Computed values

L12 Ag$_3$Mg, biaxially strained by -2.4% in the (001) plane / PBE / density of states within about 0.2 eV of the Fermi level 0.282 states/eV per atom / mean Fermi velocity 11.97 10⁵ m/s / mean in-plane stress, positive in tension -1.637 GPa